Computed values

We ran HISS on Ca4Ni4Cd in C2/m, no. 12 and found that its volume is 21.3 Å³ per atom.